Calculated properties

r²SCAN run on Zr4S2Se5Te (P3m1), point defect O_S (site 1 of 2), 1 in 6 (remark: doubtful: it includes the strain energy of another functional's geometry) finished: substitution energy = -2.07 eV
BLYP run on PtCoO2 delafossite, point defect Sn_Co, 1 in 7 (remark: doubtful: it includes the strain energy of another functional's geometry) finished: substitution energy = 1.44 eV
optB88-vdW run on Ca4Cu (Cc), point defect Ag_Cu, 1 in 6 (remark: doubtful: it includes the strain energy of another functional's geometry) finished: substitution energy = -0.42 eV
GGA-PBEsol run on B3 zinc monoxide, point defect Ag_Zn, 1 in 16 finished: substitution energy = 3.92 eV
r²SCAN+SOC run on CuPd6AuSn4 (P-3m1), point defect Mg_Au, 1 in 4 (remark: doubtful: it includes the strain energy of another functional's geometry) finished: substitution energy = -1.11 eV
HSE run on Mg2HfZrN4 (P2/m), point defect Y_Zr, 1 in 4 finished: substitution energy = 2.89 eV
GGA-PBEsol run on Ca2Ir4Ga3Al (P-4m2), point defect In_Ga (4-fold site), 1 in 12 finished: substitution energy = 0.86 eV
GAM run on Sn3GeSSe7 (P3m1), As substituting for Se (site 6 of 7), 1 in 21 (remark: doubtful: it includes the strain energy of another functional's geometry) finished: substitution energy = 1.58 eV
HSE run on Rb2TlInI4 (P2/m), point defect Br_I (next to 2 In, 3 Rb and 1 Tl), 1 in 16 finished: substitution energy = -0.35 eV
r²SCAN+D3(BJ) run on Y6ZnGeN8 (P-42m), point defect Al_Ge, 1 in 4 (remark: doubtful: it includes the strain energy of another functional's geometry) finished: substitution energy = -1.12 eV
MS-PBEl run on Ba2AgAu4Sb3 (C222), point defect Pt_Au (site 3 of 3), 1 in 12 (remark: doubtful: it includes the strain energy of another functional's geometry) finished: substitution energy = -0.35 eV
r²SCAN+D3(BJ) run on MgSc4Ag5 (P4/mmm), point defect Y_Sc (site 2 of 2), 1 in 16 (remark: doubtful: it includes the strain energy of another functional's geometry) finished: substitution energy = 0.06 eV